Simulation summary

Q: What does PBEsol give for the barium metatantalate(100) surface (Pbam) (t_film = 6.1 Å)?
A: The surface energy is 0.9 J/m².

Q: What does PBE give for the TiMo(100) surface (Cmmm) (t_film = 9.5 Å)?
A: The surface energy is 2.4 J/m².

Q: What does SevenNet-0 (machine-learned potential) give for the Hf2CSi(100) surface (Imm2) (t_film = 9.3 Å)?
A: The surface energy is 1.9 J/m².

Q: What does SevenNet-0 (machine-learned potential) give for the Cu3In2AlO6(100) surface (C2/m) (t_film = 14.1 Å)?
A: The surface energy is 1.5 J/m².

Q: What does rigid-ion Morse (force field) give for the MgZn3O4(010) surface (Amm2) (t_film = 7.8 Å) (remark: doubtful: the cell's symmetry or starting geometry may have kept it from a lower structure)?
A: The surface energy is 2.9 J/m².

Task: estimate the PBE result for the In3PAs2(100) surface (Imm2) (t_film = 6.4 Å) (remark: doubtful: it includes the strain energy of another functional's geometry).
Answer: surface energy 0.5 J/m²

Task: estimate the SevenNet-0 (machine-learned potential) result for the GeSiO4(001) surface (P2_1/c) (t_film = 9.4 Å).
Answer: surface energy 1.4 J/m²

Q: What does PBEsol give for the (010) surface of Cd3HgZnTe5 (Cm) (6.8 Å film)?
A: The surface energy is 0.3 J/m².